DFT results

CuPt-ordered GaAlAs2 (R3m)
functional: DFT-PBE
lattice constant a: 4.069 Å
lattice constant c: 19.91 Å
density: 4.303 g/cm³
mean distance to the nearest neighbour: 2.487 Å
mean distance from Ga to its 4 nearest neighbours: 2.497 Å